Task: estimate the rev-vdW-DF2 result for the surface reaction CCNH_ads → CCN_ads + H_ads on NiSi(111), Ni/Si termination (remark: not checked against measurements).
Answer: energy change of the surface reaction, each species adsorbed on its own -0.13 eV

Task: estimate the optB88-vdW//rev-vdW-DF2 result for the surface reaction HCHO* → CH₂* + O* on the Si-terminated MnP-type RhSi(011) surface (axes b < a < c) (remark: not checked against measurements).
Answer: energy change of the surface reaction, each species adsorbed on its own 0.27 eV

Q: What does r²SCAN+rVV10//rev-vdW-DF2 give for the reaction Ir(EtCp)(chd)* → Ir(cyclo[CH2CHCHCHCHCH])(EtCp)* + H* on Ir(111) (chd: 1,3-cyclohexadiene) (remark: this method puts whole depositions too far uphill)?
A: The energy change of the surface reaction, each species adsorbed on its own is -2.94 eV.

Task: estimate the rev-vdW-DF2 result for *MoOBr₄ → *MoBr₄ + *O over Mo(321) (remark: this method puts whole depositions too far uphill).
Answer: energy change of the surface reaction, each species adsorbed on its own -1.59 eV

Q: What does rev-vdW-DF2//r²SCAN+rVV10 give for the reaction CH3* + H* → CH4(g) (recombinative desorption) at two neighbouring top atoms (Ga-CH3 and Ga-H) on Al-substituted GaN(0001) (one Al at the closest equivalent top-layer position with no bond to the reaction site, surface otherwise H-covered) (3/4 ML H, 1.05 nm² supercell) (remark: not checked against measurements)?
A: The energy change of reaction, final state = separated products is 1.94 eV, the E_rxn, adsorbed final state, no desorption is 1.72 eV and the ΔE_des of the gaseous product is 0.22 eV.

Q: What does rev-vdW-DF2//r²SCAN+rVV10 give for the reaction Zr(NMe2)4 → C8H23N4Zr* + H* (by C-H scission; Zr(NMe2)4 = tetrakis(dimethylamido)zirconium) on W(110) (clean surface) (1.13 nm² surface unit cell) (remark: not checked against measurements)?
A: The energy of the adsorbed products relative to the separated reactants, with surface annealing is -4.41 eV.

Task: estimate the RPBE//rev-vdW-DF2 result for *SiHBr₂ → *SiBr₂ + *H on t-WSi₂(112) (tetragonal phase, Si-terminated) (remark: not checked against measurements).
Answer: energy change of the surface reaction, each species adsorbed on its own -0.19 eV

Q: What does r²SCAN+rVV10 give for the reaction Si-O + H2O → Si-OH + H-O of one molecule with one Si-O bond in amorphous Si-O-C network in which 9% of the atoms are C and none are H (model stoichiometry Si₄₂C₁₀O₆₄) (minimum from a search over such bonds) (remark: this method missed its lab check on reaction energies; the glass is a bond-switching model)?
A: The ΔrE relative to the infinitely separated molecule and glass, negative if exoergic is -1.63 eV.

Q: What does HSE06-D3(BJ)//r²SCAN+rVV10 give for the etch step (*Si)2SiF2 + HCl(g) → (*Si)SiClF2 + *SiH (HCl breaking the Si-Si back bond; once the site has reacted with 1 F2) on F/Si(111) at a coverage of one F on every top-layer Si atom (1.15 nm² supercell) (remark: not checked against measurements; an adsorbed atom starts beneath the surface; other bonds change too)?
A: The E_rxn (product minus isolated reactants) is -0.54 eV.

Q: What does RPBE//rev-vdW-DF2 give for the surface reaction Al(C₂H₅)Cl_ads → Al(C₂H₅)_ads + Cl_ads on Al₃Sc(111), Al/Sc termination (remark: this method puts whole depositions too far uphill)?
A: The energy change of the surface reaction, each species adsorbed on its own is 0.06 eV.

Task: estimate the r²SCAN+rVV10 result for the reaction Si-N + HF → Si-F + H-N of one molecule with one Si-N bond in Si₂₈B₂₄N₅₄C₈H₁₀ model of amorphous SiBCN with 8 at.% hydrogen (mean from a sample of 3 typical bonds) (remark: this method missed its lab check on reaction energies; the glass is a bond-switching model; this glass's gap and easiest reactions may be those of defects; many such bonds gave no path; at some sites the attacked bond doesn't fully break).
Answer: ΔrE relative to the infinitely separated molecule and glass, negative if exoergic -0.24 eV

Q: What does r²SCAN+rVV10 give for the reaction Hf(NMe2)4 → Hf(NMe2)3* + NMe2* (Hf(NMe2)4 = tetrakis(dimethylamido)hafnium) at a full inhibitor layer of methanethiol (bound by MeSH → CH3S* + ½ H2; 6.1 per nm²) on Cu(111) (clean surface) (1.48 nm² surface unit cell) (remark: not checked against measurements; a product has no bond to the surface, and might desorb; a surface atom is drawn up, over an unknown barrier; other bonds change too)?
A: The energy change of reaction from isolated reactants to adsorbed products is 1.27 eV.

Task: estimate the RPBE//rev-vdW-DF2 result for the decomposition of surface-bound Ti(C₂H₅)(CH₃)Cl₂ to surface-bound Ti(CH₃)Cl₂ and C₂H₅ on aluminum-terminated Al₃Ti(110) (remark: this method puts whole depositions too far uphill).
Answer: energy change of the surface reaction, each species adsorbed on its own -0.03 eV

Task: estimate the rev-vdW-DF2 result for the reaction CH* → C* + H* on Si-terminated PtSi(011) (axes b < a < c) (remark: not checked against measurements; the surface itself rearranges).
Answer: energy change of the surface reaction, each species adsorbed on its own 0.71 eV

Task: estimate the r²SCAN+rVV10 result for the etch step *Al + *NH2 + HI(g) → *Al-I + NH3(g) (HI turning NH2 into NH3) on (0001) surface of AlN with 3/4 of the first-layer aluminum atoms bonded to NH₂ and 1/4 to NH₃ (1.00 nm² supercell) (remark: not checked against measurements; other bonds change too; the polar slab has an unscreened field).
Answer: net energy change from isolated reactants to isolated products 1.67 eV

Task: estimate the rev-vdW-DF2 result for Ta((CH₃)₃CN)(NH₃)* dissociation to Ta(NH₃)* + (CH₃)₃CN* on ε-TaN(101̄1) (N-terminated) (remark: this method puts whole depositions too far uphill).
Answer: energy change of the surface reaction, each species adsorbed on its own -0.01 eV

Task: estimate the optB88-vdW//r²SCAN+rVV10 result for the reaction O-[C5H13O2Si]* + HfCp2Me2 → O-Hf(C5H5)2Me* + [C5H13O2Si]Me (HfCp2Me2 = bis(cyclopentadienyl)dimethylhafnium) at a full inhibitor layer of trimethoxy(propyl)silane (bound by Si(nPr)(OMe)3 + H* → SiC5H13O2* + CH4O; 2.8 per nm²), less one molecule per cell, on a-SiO₂ (4.1 OH/nm²) (1.45 nm² surface unit cell) (remark: not checked against measurements; one patch of a glass that a learned potential made; the slab has a lower form).
Answer: energy change of reaction from isolated reactants to adsorbed products -0.65 eV and E(separated products) − E(separated reactants) -0.41 eV

Task: estimate the rev-vdW-DF2//r²SCAN+rVV10 result for the reaction HfCp(NMe2)3 → C11H22HfN3* + H* (by C-H scission; HfCp(NMe2)3 = (cyclopentadienyl)tris(dimethylamido)hafnium) at a full inhibitor layer of CF3COOH (bound by CF3COOH → C2O2F3* + ½ H2; 6.3 per nm²), less one molecule per cell, on Ru(0001) (clean surface) (1.57 nm² surface unit cell) (remark: not checked against measurements; a product has no bond to the surface, and might desorb).
Answer: energy change of reaction from isolated reactants to adsorbed products -0.95 eV

Task: estimate the RPBE//rev-vdW-DF2 result for the reaction MoO2Cl2* + Si* → MoO2Cl* + SiCl* on Si-terminated hexagonal MoSi2(10-11) (remark: this method puts whole depositions too far uphill).
Answer: energy change of the surface reaction, each species adsorbed on its own -0.45 eV

Task: estimate the RPBE//rev-vdW-DF2 result for the reaction Ir(CH3)F5* + H* → IrF5* + CH4* on Al/Ir-terminated IrAl(110) (remark: this method puts whole depositions too far uphill).
Answer: energy change of the surface reaction, each species adsorbed on its own -1.05 eV

Q: What does optB88-vdW//rev-vdW-DF2 give for the reaction Al(Me-amd)* → Al* + Me-amd* on Al/Ni-terminated NiAl(110) (Me-amd: N,N'-dimethylacetamidinate) (remark: this method puts whole depositions too far uphill)?
A: The energy change of the surface reaction, each species adsorbed on its own is 1.00 eV.

Task: estimate the optB88-vdW//r²SCAN+rVV10 result for the reaction O-H* + Ru(EtCp)2 → O-Ru(EtCp)* + EtCpH (Ru(EtCp)2 = bis(ethylcyclopentadienyl)ruthenium) on fully OH-covered 4H-SiC(0001) with one OH on each top Si site (0.98 nm² surface unit cell) (remark: not checked against measurements; on the hexagonally stacked one of this polytype's two terraces).
Answer: E(separated products) − E(separated reactants) 1.28 eV

Task: estimate the rev-vdW-DF2 result for the elementary step CH₃C* → CH₃* + C* on TaSi₂(101̄2) with Si termination (remark: not checked against measurements; the surface itself rearranges).
Answer: energy change of the surface reaction, each species adsorbed on its own 0.57 eV

Task: estimate the rev-vdW-DF2//r²SCAN+rVV10 result for the reaction O-H* + HfCp2Me2 → O-Hf(C5H5)Me2* + CpH (HfCp2Me2 = bis(cyclopentadienyl)dimethylhafnium) at a full inhibitor layer of trimethoxy(propyl)silane (bound by Si(nPr)(OMe)3 + H* → SiC5H13O2* + CH4O; 2.5 per nm²), less one molecule per cell, on amorphous HfO2 with 6.7 OH per nm² (1.19 nm² cell) (remark: not checked against measurements; one patch of a glass that a learned potential made).
Answer: energy change of reaction from isolated reactants to adsorbed products 0.04 eV and E(separated products) − E(separated reactants) 0.26 eV